Task: estimate the HSE06 on r2SCAN geometries result for an O atom (neighbours Ga at 1.85 Å (which has 3 O), In at 2.05 Å (5 O), In at 2.14 Å (5 O); 5.68 Å from the defect) at an O vacancy holding one H (charge 0; as H on metal; the missing O was bonded to 1 Ga and 3 Zn; nearest metals Ga at 1.6 Å, Zn at 1.8 Å, Zn at 2.2 Å, Zn at 3.7 Å and Zn at 3.8 Å) in amorphous InGaZnO<sub>4</sub> with a low mass density of 4.75 g cm⁻³ (remark: a learned potential made the glass; this form is never the stable one in HSE06).
Answer: net s spin on the atom (in its PAW sphere) 0.007 electrons and net p spin on the atom (in its PAW sphere) 0.044 electrons